DFT results

reactant complex of the gas-phase ligand exchange Co(tmeda)Cl2 + SiH2I2 → Co(tmeda)ClI + SiH2ClI, quartet; tmeda: tetramethylethylenediamine; ωB97X-D3(BJ); Si–Cl separation for the bond created by the reaction: 3.26 Å; Mayer bond order for the silicon–chlorine bond established in the course of the reaction: 0.08
entrance-channel complex of the gas-phase NiCl2 + Si2Cl6 → Ni(SiCl3)Cl + SiCl4 silylation, 2S+1 = 3; ωB97X-D3(BJ); Si–Cl separation for the bond created by the reaction: 3.13 Å; Mayer bond order for the silicon–chlorine bond established in the course of the reaction: 0.12
reactant complex of the gas-phase oxidative addition WCp2 + SiH2Cl2 → W(SiH2Cl)Cp2Cl, 2S+1 = 3; ωB97X-D3(BJ); d(Si–Cl) for the bond broken by the reaction: 2.29 Å; MBO of the Si–Cl bond that breaks in the reaction: 0.71; W–Si separation for the bond created by the reaction: 2.54 Å; Mayer bond order for the tungsten–silicon bond established in the course of the reaction: 0.72; W–Cl separation for the bond created by the reaction: 3.22 Å; Mayer bond order for the tungsten–chlorine bond established in the course of the reaction: 0.25